First-principles data

MgCdO2 (space group R-3m); r2SCANh; theoretical band gap: 2.90 eV
HfRuB2 (210) surface (space group Pnma); DFT (r2SCAN); electron work function: 4.42 eV
ZnIn2GeN4 (110) surface (space group Pmn21); r2SCAN+rVV10; ionization energy: 5.43 eV
PbZrO4 (space group Cmmm); r2SCAN's harmonic phonons; zero-point renormalization of the band gap at fixed lattice parameters (r2SCAN phonons): -285 meV; band gap renormalization at room temperature (fixed lattice, r2SCAN phonons): -327 meV
In7AlP8 (space group F-43m); hybrid DFT (HSE06); theoretical band gap: 1.66 eV
Fe5In3Ge2 (space group Cmcm); DFT (r2SCAN); volume per atom: 15.9 Å³/atom
SmIrIn (space group P-62m); DFT (r2SCAN); bulk modulus: 115 GPa
Sr3Ga4O9 (space group P-1), C in an interstitial position (C(i)); the study of a defect (r2SCAN, against HSE06's band edges); defect formation energy E_f (E_F at midgap, most favorable chemical potentials): 2.02 eV; interstitial E_f at E_F = E_g/2 (elemental chemical potential): 2.02 eV
AgIn2AsS2 (space group Cc); r2SCAN+rVV10; ΔE_f: -0.46 eV atom⁻¹
Sr2ScIrO6 (space group C2/m); DFT (r2SCAN); net magnetic moment μ: 0.20 μ_B/atom
ScZr3N4 (space group Cmmm), neutral vacancy on the N sublattice (V(N)), N-rich; DFT (r2SCAN); formation enthalpy: 3.79 eV
La2Si3O9 (space group P63/m); r2SCAN+U ΔSCF, scaled to measurement; estimated lowest 4f→5d absorption energy of Ce³⁺: 3.28 eV
AlGe (space group P21/c); DFT (r2SCAN); theoretical minimum direct band gap: 0.82 eV
LiRh2Bi (space group Fm-3m); DFT (r2SCAN); specific surface energy of the easiest face in its most favourable termination: 0.49 J m⁻²; work function ϕ of the energetically favoured termination of the easiest-to-form crystal face: 3.35 eV
BaBS3 (11-1) surface (space group P21/c); r2SCAN+rVV10; surface energy γ: 0.50 J m⁻²
CaBi3O6 (space group C2/c); r2SCAN+rVV10; net magnetic moment μ: 0.00 μ_B/atom